First-principles data

Compound; Space group; Method; Spread of the adsorption energy of N over BEEF-vdW's ensemble [eV]
TaP(112); #109; the study of adsorption in BEEF-vdW (on RPBE's structures); 0.23